Simulation summary

Ba5Zn5In (P-6m2) by r2SCAN -> electrons per atom (filled shells, In 5p) 3.6, band centre from the Fermi level (filled shells, In 5p) -0.62 eV
La₂AlSb₄ (lanthanum aluminum antimonide) (P-4m2) by r²SCAN+rVV10 -> electrons per atom (filled shells, La 5d) 2.2, band centre from the Fermi level (filled shells, La 5d) -2.92 eV, electrons per atom (filled shells, La 4f) 0.2, band centre from the Fermi level (filled shells, La 4f) -1.88 eV, electrons per atom (filled shells, Al 3p) 2.0, electrons per atom (filled shells, Sb 5s) 1.5
GeSb₂Te₄ (R3m) by r²SCAN+rVV10 -> electrons per atom (filled shells, Te 5s) 1.8, band centre from the valence band top (filled shells, Te 5s) -11.58 eV, electrons per atom (filled shells, Te 5p) 4.2, band centre from the valence band top (filled shells, Te 5p) -3.11 eV
Ac₂MgHfO₆ (actinium magnesium hafnium oxide) (P2₁/c) by r2SCAN -> electrons per atom (filled shells, O 2p) 4.9, band centre from the valence band top (filled shells, O 2p) -1.60 eV
Cs₂NpO₂Br₄ (C2/m) by r²SCAN+U -> electrons per atom (filled shells, Cs 5p) 6.0, band centre from the valence band top (filled shells, Cs 5p) -6.59 eV, electrons per atom (filled shells, Np 6d) 1.8, band centre from the valence band top (filled shells, Np 6d) -2.98 eV, electrons per atom (filled shells, Np 5f) 3.8, band centre from the valence band top (filled shells, Np 5f) -1.71 eV
Tl₂SeS (Fmmm) by r²SCAN+rVV10 -> electrons per atom (filled shells, Tl 6s) 1.5, band centre from the valence band top (filled shells, Tl 6s) -5.47 eV, electrons per atom (filled shells, Tl 6p) 1.2, electrons per atom (filled shells, Se 4p) 4.4, band centre from the valence band top (filled shells, Se 4p) -2.48 eV, electrons per atom (filled shells, S 3p) 4.6
CaAl2Cl8 (I41/acd) by r²SCAN+rVV10 -> electrons per atom (filled shells, Al 3p) 1.5, electrons per atom (filled shells, Cl 3p) 5.5, band centre from the valence band top (filled shells, Cl 3p) -1.43 eV
HgCrPuO₆ (mercury chromium plutonium oxide) (C2/c) by r²SCAN+U -> electrons per atom (filled shells, Pu 5f) 4.7, band centre from the valence band top (filled shells, Pu 5f) -2.92 eV, electrons per atom (filled shells, O 2p) 4.6, band centre from the valence band top (filled shells, O 2p) -3.57 eV
K2WSe4 (Pnma) by r²SCAN+rVV10 -> electrons per atom (filled shells, K 3p) 6.0, band centre from the valence band top (filled shells, K 3p) -13.47 eV, electrons per atom (filled shells, W 5d) 4.7, electrons per atom (filled shells, Se 4p) 4.6, band centre from the valence band top (filled shells, Se 4p) -2.05 eV
Ba₃MnSb₂O₉ (P-3m1) by r²SCAN+U -> electrons per atom (filled shells, Sb 5p) 1.1, band centre from the valence band top (filled shells, Sb 5p) -5.88 eV, electrons per atom (filled shells, O 2p) 5.2, band centre from the valence band top (filled shells, O 2p) -3.29 eV
TlZnGaO₄ (thallium zinc gallium oxide) (R3m) by r2SCAN -> electrons per atom (filled shells, Tl 6s) 0.8, band centre from the valence band top (filled shells, Tl 6s) -5.29 eV, electrons per atom (filled shells, Tl 6p) 0.7, band centre from the valence band top (filled shells, Tl 6p) -3.06 eV, electrons per atom (filled shells, Zn 3d) 9.9, band centre from the valence band top (filled shells, Zn 3d) -4.04 eV
SrRh₆SiSb₃ (P-6m2) by r2SCAN -> electrons per atom (filled shells, Sb 5p) 3.4, band centre from the Fermi level (filled shells, Sb 5p) -4.31 eV
LaRu₂Al₂B (lanthanum ruthenium aluminum boride) (P4/mmm) by r2SCAN -> electrons per atom (filled shells, La 5d) 2.2, band centre from the Fermi level (filled shells, La 5d) -2.54 eV, electrons per atom (filled shells, La 4f) 0.2, band centre from the Fermi level (filled shells, La 4f) -1.66 eV, electrons per atom (filled shells, Ru 4d) 7.4, band centre from the Fermi level (filled shells, Ru 4d) -2.73 eV
BaAg₄Si₂ (barium silver silicide) (Cmmm) by r2SCAN -> electrons per atom (filled shells, Ba 5p) 6.0, band centre from the Fermi level (filled shells, Ba 5p) -13.30 eV, electrons per atom (filled shells, Ag 4d) 9.8, band centre from the Fermi level (filled shells, Ag 4d) -5.06 eV, electrons per atom (filled shells, Si 3p) 3.4, band centre from the Fermi level (filled shells, Si 3p) -2.90 eV
La2Mn2Co15 (R-3m) by r2SCAN -> electrons per atom (filled shells, La 5d) 2.7, band centre from the Fermi level (filled shells, La 5d) -2.76 eV, electrons per atom (filled shells, La 4f) 0.2, band centre from the Fermi level (filled shells, La 4f) -1.91 eV, electrons per atom (filled shells, Mn 3d) 5.7, band centre from the Fermi level (filled shells, Mn 3d) -2.56 eV
BaPt4Zn6 (P-6m2) by r2SCAN -> electrons per atom (filled shells, Ba 5p) 6.0, band centre from the Fermi level (filled shells, Ba 5p) -12.94 eV, electrons per atom (filled shells, Pt 5d) 9.4, band centre from the Fermi level (filled shells, Pt 5d) -3.07 eV, electrons per atom (filled shells, Zn 3d) 10, band centre from the Fermi level (filled shells, Zn 3d) -7.19 eV
Cu2GeTe4 (I-42m) by r²SCAN+rVV10 -> electrons per atom (filled shells, Cu 3d) 9.7, band centre from the Fermi level (filled shells, Cu 3d) -2.81 eV, electrons per atom (filled shells, Ge 4s) 1.5, band centre from the Fermi level (filled shells, Ge 4s) -9.27 eV, electrons per atom (filled shells, Ge 4p) 2.5, electrons per atom (filled shells, Te 5s) 1.8
C₁₃H₁₃CuKN₂O₃S (P-1) by r²SCAN+rVV10 -> electrons per atom (filled shells, S 3p) 4.3, band centre from the valence band top (filled shells, S 3p) -2.50 eV
Ni(H₂PO₄)₂·2H₂O (P2₁/c) by r²SCAN+U+rVV10 -> electrons per atom (filled shells, O 2p) 5.0, band centre from the valence band top (filled shells, O 2p) -3.50 eV
NaSrPuCl₆ (sodium strontium plutonium chloride) (P-31c) by r²SCAN+U -> electrons per atom (filled shells, Pu 6d) 1.8, electrons per atom (filled shells, Pu 5f) 5.2, band centre from the valence band top (filled shells, Pu 5f) -0.54 eV, electrons per atom (filled shells, Cl 3p) 5.6, band centre from the valence band top (filled shells, Cl 3p) -2.67 eV
U₃O₇F (Amm2) by r²SCAN+U -> electrons per atom (filled shells, F 2p) 5.5, band centre from the valence band top (filled shells, F 2p) -4.78 eV
NaAlSi₂O₆ jadeite by r2SCAN -> electrons per atom (filled shells, Al 3p) 0.7, band centre from the valence band top (filled shells, Al 3p) -4.00 eV, electrons per atom (filled shells, Si 3p) 0.9, band centre from the valence band top (filled shells, Si 3p) -4.47 eV, electrons per atom (filled shells, O 2p) 5.2, band centre from the valence band top (filled shells, O 2p) -2.62 eV
MgInSn intermetallic (P2/m) by r2SCAN -> electrons per atom (filled shells, In 5s) 1.3, band centre from the Fermi level (filled shells, In 5s) -5.29 eV, electrons per atom (filled shells, In 5p) 2.3, band centre from the Fermi level (filled shells, In 5p) -3.35 eV, electrons per atom (filled shells, Sn 5s) 1.7, band centre from the Fermi level (filled shells, Sn 5s) -6.91 eV
KOsF₈ (potassium osmium fluoride) (P4/nmm) by r2SCAN -> electrons per atom (filled shells, K 3p) 6.0, band centre from the valence band top (filled shells, K 3p) -10.03 eV, electrons per atom (filled shells, Os 5d) 4.4, band centre from the valence band top (filled shells, Os 5d) -6.26 eV, electrons per atom (filled shells, F 2p) 5.4, band centre from the valence band top (filled shells, F 2p) -2.89 eV